Simulation summary

Task: estimate the DFT-r2SCAN result for Al₂Cr₃V₃ (space group Ia3̄d, No. 230) (remark: the magnetic order is undecided).
Answer: largest atomic moment 2.14 μB, magnetisation 0.20 T and size of the spin polarisation at Fermi level 6 %